DFT results

According to HSE06, Ir on Si's site in 4H-SiC in P63mc (4H polytype, charge -2, spin 3/2, on the hexagonal site of Si, about C3v symmetry, nucleus: Si with 4 C at 1.83 to 1.90 Å, 3.09 Å from the atom with the most spin, mean of 3 alike) (remark: the isotropic part lacks core polarization) has a principal ²⁹Si hyperfine value (smallest in size) of -8.43 MHz, a principal ²⁹Si hyperfine value (middle in size) of -9.06 MHz and a principal ²⁹Si hyperfine value (largest in size) of -9.88 MHz.